Computed values

DFT (PBEsol) predicts that randomly placed Ni atoms on Si sites in Ni2Si in #62 (12.0 per 100 lattice sites, or 36% of the Si sites, begun with parallel moments) (remark: a cell changed shape, which a film might not allow) has an electronic density of states at the Fermi energy, N(EF) of 0.84 states/(eV atom).
r2SCAN meta-GGA predicts that a free-standing 2.05 nm diameter [110] nanowire of Au in #225 (55 atoms per repeat) has an electronic density of states at the Fermi energy, N(EF) of 0.269 states/(eV atom).
DFT (PBEsol) predicts that amorphous Ta36Ti54N10 (melt-quenched) (remark: a learned potential made the glass) has a D(EF) of 1.1 states/(eV atom).
DFT (PBEsol) gives non-crystalline Ta36Si24C40 (melt-quenched) (remark: some light atoms bonded to each other; a learned potential made the glass) a D(EF) of 0.32 states/(eV atom).
r2SCAN on rescaled PBEsol geometries predicts that a free-standing 1 nm thick (111) film of Ni in Fm-3m (5 atomic layers) has an electronic density of states at the Fermi energy, N(EF) of 1.03 states/(eV atom).
r2SCAN on PBEsol geometries predicts that randomly placed Ru atoms on Al sites in Al3Sc in #221 (2.9 per 100 lattice sites, or 4% of the Al sites) has an electronic density of states at the Fermi energy, N(EF) of 0.35 states/(eV atom).
RPBE on rescaled r2SCAN geometries predicts that a free-standing 0.7 nm thick (01-11) film of Ta2N in #164 (9 atomic layers, both faces Ta-terminated and cut 0.18 Å above the next N layer) has an electronic density of states at the Fermi energy, N(EF) of 0.510 states/(eV atom).
DFT (PBEsol) predicts that non-crystalline Cu2Al3 (melt-quenched) (remark: a learned potential made the glass) has a D(EF) of 0.31 states/(eV atom) and an energy above the P-3m1 crystal of 0.081 eV atom⁻¹.
r2SCAN on PBEsol geometries gives randomly placed F atoms on W sites in W in #229 (3.0 per 100 lattice sites) (remark: many defects may have changed form on relaxing) an electronic density of states at the Fermi energy, N(EF) of 0.42 states/(eV atom).
PBEsol + non-self-consistent spin-orbit coupling on rescaled r2SCAN geometries gives a free-standing 0.44 nm thick (100) film of TaN in Fm-3m (2 atomic layers) an electronic density of states at the Fermi energy, N(EF) of 0.555 states/(eV atom).
DFT (PBEsol) predicts that randomly placed Ta atoms on Al sites in NiAl in Pm-3m (6.1 per 100 lattice sites, or 12% of the Al sites, begun with parallel moments) has an electronic density of states at the Fermi energy, N(EF) of 0.44 states/(eV atom).
RPBE on rescaled r2SCAN geometries gives a free-standing 1.02 nm diameter [100] nanowire of Al3Ti in #139 (D022 structure, 20 atoms per repeat, as Al15Ti5) (remark: functionals differ widely on its moments) an electronic density of states at the Fermi energy, N(EF) of 0.589 states/(eV atom).
RPBE on rescaled r2SCAN geometries predicts that a free-standing 0.52 nm thick (0001) film of Pt2Al3 in #164 (5 atomic layers, both faces Al-terminated and cut 0.97 Å above the next Pt layer) has an electronic density of states at the Fermi energy, N(EF) of 0.316 states/(eV atom).
RPBE on rescaled r2SCAN geometries predicts that a free-standing 0.58 nm diameter [001] nanowire of Ru2Si in Pnma (15 atoms per repeat, as Ru10Si5) (remark: partly reconstructed from the ideal cut; functionals differ widely on its moments) has an electronic density of states at the Fermi energy, N(EF) of 0.833 states/(eV atom).
r2SCAN on PBEsol geometries predicts that randomly placed Sb atoms on Cu sites in Cu in #225 (2.9 per 100 lattice sites) has an electronic density of states at the Fermi energy, N(EF) of 0.28 states/(eV atom).
DFT (PBEsol) gives randomly placed Ag atoms on Al sites in Al in #225 (2.9 per 100 lattice sites) an electronic density of states at the Fermi energy, N(EF) of 0.41 states/(eV atom).